DFT results

K3LiTl2I6 (potassium lithium thallium iodide) (space group C2/m) by r2SCAN+rVV10 → field gradient Vzz (Li) 0.00 ×10²¹ V/m², field gradient Vzz (Tl) 2.36 ×10²¹ V/m², field gradient's asymmetry (Tl) 0.11
ScHf4C3N2 (space group R-3m) by r²SCAN → field gradient Vzz (Sc) 0.55 ×10²¹ V/m², field gradient's asymmetry (Sc) 0.00, quadrupole coupling size (Sc) 2.92 MHz, highest NQR line (Sc) 0.625 MHz, field gradient Vzz (N) -0.56 ×10²¹ V/m², field gradient's asymmetry (N) 0.00
perovskite lanthanum titanium trioxide (space group Pnma) by GW (G0W0@HSE06) → theoretical least direct gap 2.21 eV, theoretical band gap with spin-orbit coupling 2.09 eV, quasiparticle weight at valence top 0.74, quasiparticle weight at conduction bottom 0.76; vs experiment: band gap 0.2 eV (orthorhombic perovskite, Pbnm)
KEu(CO3)2 (space group C2/c) by r²SCAN → magnetisation 0.52 T
SrCu4TiO(PO4)4 (space group P4212) by r2SCAN+U → mean Bader basin volume (Sr) 17.9 Å³, mean Bader basin volume (Cu) 10.7 Å³, mean Bader basin volume (Ti) 7.7 Å³, mean Bader basin volume (P) 2.7 Å³, mean Bader basin volume (O) 14.0 Å³
intermetallic CaPt5Ga2 (space group Immm) by r²SCAN → permittivity at 633 nm (ε1) 1.3, permittivity at 633 nm (ε2) 25
ZrCoZnAl (space group F-43m) by r²SCAN → interband ε2 (0.5 eV) 43, interband ε2 (0.75 eV) 21, interband ε2 (1 eV) 25, interband ε2 (1.25 eV) 40, interband ε2 (1.5 eV) 36, interband ε2 (2 eV) 21
CuGaI4 (copper gallium iodide) (space group I-4) by r2SCAN+rVV10 → distance to the next valence band 0.00 eV
SrYMg4 (space group F-43m) by r²SCAN → absorption of a small sphere in water (400 to 700 nm) 27 μm²/μm³, absorption of a small sphere in water (700 to 1350 nm) 3.7 μm²/μm³
La2Cu3Si5 (lanthanum copper silicide) (space group Ibam) by r²SCAN → electrons per atom (filled shells, La 5d) 2.4, band centre from the Fermi level (filled shells, La 5d) -3.46 eV, electrons per atom (filled shells, La 4f) 0.2, band centre from the Fermi level (filled shells, La 4f) -2.06 eV, electrons per atom (filled shells, Cu 3d) 9.7, band centre from the Fermi level (filled shells, Cu 3d) -4.16 eV
PdPtIn2 (space group Fm-3m) by r²SCAN → bulk modulus 148 GPa
Pd2AgS (palladium silver sulfide) (space group P21/c) by r²SCAN → formation energy -0.20 eV per atom